Simulation summary

Nb5Ga3 (I4/mcm) by DFT-r2SCAN → absorption of a small sphere in water (400 to 700 nm) 11 μm²/μm³, absorption of a small sphere in water (700 to 1350 nm) 4.4 μm²/μm³
Nb6PtCu (Pm-3) by DFT-r2SCAN → absorption of a small sphere in water (400 to 700 nm) 10 μm²/μm³, absorption of a small sphere in water (700 to 1350 nm) 2.8 μm²/μm³
AgZn4 (Immm) by DFT-r2SCAN → absorption of a small sphere in water (400 to 700 nm) 8.4 μm²/μm³, absorption of a small sphere in water (700 to 1350 nm) 1.6 μm²/μm³
Pd13Tl9 (P-3m1) by DFT-r2SCAN → absorption of a small sphere in water (400 to 700 nm) 22 μm²/μm³, absorption of a small sphere in water (700 to 1350 nm) 4.6 μm²/μm³
Sc2SeBr2 (R-3m) by r²SCAN+rVV10 → absorption of a small sphere in water (400 to 700 nm) 31 μm²/μm³, absorption of a small sphere in water (700 to 1350 nm) 17 μm²/μm³
Ta$_{8}$WMo$_{2}$ (C2/m) by DFT-r2SCAN → absorption of a small sphere in water (400 to 700 nm) 13 μm²/μm³, absorption of a small sphere in water (700 to 1350 nm) 5.1 μm²/μm³
MoNiPd$_{4}$ (P2/m) by DFT-r2SCAN → absorption of a small sphere in water (400 to 700 nm) 10 μm²/μm³, absorption of a small sphere in water (700 to 1350 nm) 2.7 μm²/μm³
V$_{3}$Ru (Immm) by DFT-r2SCAN → absorption of a small sphere in water (400 to 700 nm) 8.3 μm²/μm³, absorption of a small sphere in water (700 to 1350 nm) 3.5 μm²/μm³
W$_{2}$Ru$_{6}$B (Fm$\bar{3}$m) by DFT-r2SCAN → absorption of a small sphere in water (400 to 700 nm) 7.1 μm²/μm³, absorption of a small sphere in water (700 to 1350 nm) 2.2 μm²/μm³
Tb$_{2}$Ni$_{2}$In (Cmmm) by DFT-r2SCAN → absorption of a small sphere in water (400 to 700 nm) 18 μm²/μm³, absorption of a small sphere in water (700 to 1350 nm) 5.9 μm²/μm³
Sr$_{2}$Au$_{2}$Zn (Immm) by DFT-r2SCAN → absorption of a small sphere in water (400 to 700 nm) 31 μm²/μm³, absorption of a small sphere in water (700 to 1350 nm) 5.5 μm²/μm³
SrCaAu$_{4}$ (Immm) by DFT-r2SCAN → absorption of a small sphere in water (400 to 700 nm) 23 μm²/μm³, absorption of a small sphere in water (700 to 1350 nm) 13 μm²/μm³